Simulation summary

With r2SCAN+rVV10 with HSE06 band edges, we obtain for K on Al's site in Al4Sb3As in P-43m (an ordered alloy) (remark: a further charge may be stable) a highest stable charge q of 1 e and a lowest stable net charge of -2 e.
Calculations on the point defect Fe$_{\mathrm{i}}$ in orthorhombic Si$_2$CN$_4$ in Aea2 with r2SCAN with HSE06 band edges (remark: a lower state may be missing) yield a highest stable charge q of 2 e.
With r2SCAN with HSE06 band edges, we obtain for the point defect W$_{\mathrm{In}}$ in cubic ordered In$_{0.25}$Al$_{0.75}$As in P$\bar{4}$3m (ordered phase of the alloy) (remark: a further charge may be stable) a highest stable charge q of 1 e and a lowest stable net charge of -1 e.
With DD-RSH-CAM, we obtain for Rh on Mg's site in MgZnSe2 in P-4m2 (an ordered alloy) (remark: a charge may not be stable) a highest stable charge q of 2 e.
With r2SCAN with HSE06 band edges, we obtain for the point defect Te$_{\mathrm{P}}$ in cubic ordered Ga$_{0.25}$Al$_{0.75}$P in P$\bar{4}$3m (ordered phase of the alloy) (remark: a further charge may be stable; this method missed its lab check) a highest stable charge q of 1 e and a lowest stable net charge of 0.00 e.
Calculations on Ca on Al's site in GaAlSb2 in P-4m2 (an ordered alloy) with DD-RSH-CAM (remark: this method missed its lab check) yield a highest stable charge q of 0.00 e and a lowest stable net charge of -1 e.
Calculations on interstitial Li in Bi3SbTe6 in R-3m (an ordered alloy) with DD-RSH-CAM (remark: a lower state may be missing; this method missed its lab check) yield a highest stable charge q of 1 e and a lowest stable net charge of 0.00 e.
With DD-RSH-CAM, we obtain for Re on Y's site in YAl3N4 in Cm (an ordered alloy) (remark: the carriers may be the host's own; a charge may not be stable) a highest stable charge q of 4 e.
Calculations on the point defect Ru$_{\mathrm{i}}$ in luzonite-type Ga$_{0.75}$Al$_{0.25}$As (ordered phase of the alloy) with DD-RSH-CAM (remark: a lower state may be missing; a charge may not be stable; this method missed its lab check) yield a highest stable charge q of 2 e.
Calculations on a substitutional Pb impurity at the Dy site in cubic Dy2O3 (lattice site of multiplicity 8 and Wyckoff letter a, bonded to 6 O, bond lengths averaging 2.28 Å) with r2SCAN with HSE06 band edges (remark: this method missed its lab check) yield a highest stable charge q of 1 e.
With DD-RSH-CAM, we obtain for the point defect Sr$_{\mathrm{Al}}$ in Al$_2$MgO$_4$ spinel (remark: a lower state may be missing; a further charge may be stable; this method missed its lab check) a highest stable charge q of 1 e and a lowest stable net charge of -1 e.
Calculations on Ca on Be's site in wurtzite BeO in P63mc with r2SCAN with HSE06 band edges yield a highest stable charge q of 1 e and a lowest stable net charge of -2 e.
Calculations on the point defect Cr$_{\mathrm{Mg}}$ in cubic ordered Mg$_{0.75}$Cd$_{0.25}$Te in P$\bar{4}$3m (ordered phase of the alloy) with HSE (remark: this method missed its lab check) yield a highest stable charge q of 1 e and a lowest stable net charge of -1 e.
Calculations on the point defect Ag$_{\mathrm{i}}$ in 1T-HfS$_2$ with r2SCAN+rVV10 with HSE06 band edges (remark: a lower state may be missing) yield a highest stable charge q of 1 e and a lowest stable net charge of 0.00 e.
With HSE, we obtain for Sr on Sb's site in stibnite Sb2S3 in Pnma (on the 4c site with 6 S neighbours at a mean 2.84 Å) (remark: not checked against measurements) a highest stable charge q of 1 e and a lowest stable net charge of -1 e.
With DD-RSH-CAM, we obtain for the point defect Sb$_{\mathrm{Ga}}$ in cubic ordered Ga$_{0.75}$Al$_{0.25}$P in P$\bar{4}$3m (ordered phase of the alloy) (remark: a further charge may be stable) a highest stable charge q of 2 e and a lowest stable net charge of 0.00 e.